Calculated properties

- Ca2O6SeTe (#6): r2SCAN (remark: doubtful: it includes the strain energy of another functional's geometry) ΔH_f -2.03 eV/atom
- BGa2N4Y (#8): PBE (remark: doubtful: it includes the strain energy of another functional's geometry) ΔH_f -0.35 eV/atom
- ClCs4F2I (#127): LDA (remark: doubtful: it includes the strain energy of another functional's geometry) ΔH_f -2.33 eV/atom
- GaSbSe2Te (#160): LDA ΔH_f -0.24 eV/atom
- Bi2GeS2Te2 (#160): rVV10 ΔH_f -0.06 eV/atom
- Hg3Zn5Te8 (P3m1): PBE ΔH_f -0.33 eV/atom
- AlNi2Si (#123): PBE ΔH_f -0.53 eV/atom
- strontium cobalt iron oxide (Sr3CoFe2O6) (#123): PBE ΔH_f -1.89 eV/atom
- V4CN3 (Pm-3m): SevenNet-l3i5 (machine-learned potential) ΔH_f -0.87 eV/atom
- tantalum niobium selenide (TaNbSe5) (#6): PBE ΔH_f -0.51 eV/atom
- ordered W0.5Mo0.5Se2, freestanding sheet: PBE (remark: doubtful: it includes the strain energy of another functional's geometry) ΔH_f -0.52 eV/atom
- BGaN2 (#156): PET-OMat-S (machine-learned potential) ΔH_f -0.46 eV/atom
- CGaGeV (#160): SevenNet-l3i5 (machine-learned potential) ΔH_f 0.24 eV/atom
- Rh-Co compound RhCo (#221): MS2 (remark: doubtful: it includes the strain energy of another functional's geometry) ΔH_f -0.04 eV/atom
- HfTaC2 (R-3m): PET-OMat-S (machine-learned potential) ΔH_f -0.87 eV/atom
- As2Mg4Se (#187): r2SCAN ΔH_f -0.78 eV/atom